Computed values

Task: estimate the rev-vdW-DF2 result for NH2 adsorbed on Ir(211) precovered with 1.6 acac per nm² (1.82 nm² cell, acac: acetylacetonate) (remark: this method missed its lab check on clean surfaces; the layer has a lower arrangement that the search missed; the search may have missed a lower arrangement of the layer; the clean surface's cell may differ in width).
Answer: change in adsorption energy from the clean surface (positive if weaker) 0.15 eV